Computed values

Calculations on LaRhPtGa2 (P4/nmm) with DFT (r2SCAN) yield a La 5d contribution to N(EF) in states per eV per La atom of 0.64, a La 4f contribution to N(EF) in states per eV per La atom of 0.076, a Rh 4d contribution to N(EF) in states per eV per Rh atom of 0.22, a Pt 5d contribution to N(EF) in states per eV per Pt atom of 0.21, a Ga 4s contribution to N(EF) in states per eV per Ga atom of 0.037 and a Ga 4p contribution to N(EF) in states per eV per Ga atom of 0.38.